Simulation summary

a TiC(311) slab (Fm-3m, cubic) (15.7 Å slab, cut between atomic planes 0.65 Å apart, with C outermost on one side and Ti on the other, reconstructed in a cell of 5.30 × 6.12 Å at 107°, on the side cut with C outermost, for the C atom 0.66 Å below the outermost atom) was studied in DFT (r2SCAN) (remark: may depend on the slab's thickness; r2SCAN probably overstates the clean faces' magnetism), where its net Bader charge equals -0.95 e, its minimum C-C distance equals 1.37 Å and its magnetic moment on the atom equals 0.00 Bohr magnetons. Within rev-vdW-DF2, Cl overlayer of adatoms on Si-terminated TaSi2(10-12) (A = 1.53 nm²) (remark: not checked against measurements; the surface itself rearranges; at best metastable in rev-vdW-DF2) is found to have an average formation energy per adsorbate at a coverage of 9.2 nm⁻², relative to gas-phase Cl2 of -1.92 eV.